Calculated properties

We ran DFT (r2SCAN) on Sc2Pt2Au intermetallic (space group P4/mbm) and found that its D(EF) is 0.66 per eV per atom.

When Pd3Cu3B (space group Fd-3m) is calculated with DFT (r2SCAN), the D(EF) is 0.25 per eV per atom.

We ran DFT (r2SCAN) on lutetium zinc germanide (Lu4Zn5Ge6) (space group Cmc2_1) and found that its D(EF) is 0.070 per eV per atom.

When VCo9Al2 intermetallic (space group P4/mmm) is calculated with DFT (r2SCAN), the D(EF) is 0.71 per eV per atom.

When Hf3NbRu2 intermetallic (space group P4/mmm) is calculated with DFT (r2SCAN), the D(EF) is 0.63 per eV per atom.

We ran DFT (r2SCAN) on Zr2Ir6B (space group Fm-3m) and found that its D(EF) is 0.36 per eV per atom.

We ran DFT (r2SCAN) on Sc8Rh2Al intermetallic (space group Imm2) and found that its D(EF) is 0.68 per eV per atom.

We ran DFT (r2SCAN) on Hf5TaFe4 intermetallic (space group P4/mmm) and found that its D(EF) is 0.51 per eV per atom.

We ran DFT (r2SCAN) on Ti5TaNb6 intermetallic (space group Cmmm) and found that its D(EF) is 1.31 per eV per atom.

When SrCa5Ga6 intermetallic (space group Cmmm) is calculated with DFT (r2SCAN), the D(EF) is 0.42 per eV per atom.

We ran DFT (r2SCAN) on Ba2IrPt3Ge4 (space group P-4m2) and found that its D(EF) is 0.50 per eV per atom.

We ran DFT (r2SCAN) on CaLaMg4Pt2 intermetallic (space group Amm2) and found that its D(EF) is 0.59 per eV per atom.